Calculated properties

* Cu$_{2}$HgIn$_{2}$S$_{5}$ [Cm], Si replacing Cu (SiCu): a hydrogen-like model (on r²SCAN's band mass) (remark: a hydrogen-like estimate) defect's donor level, below the conduction-band bottom 0.01 eV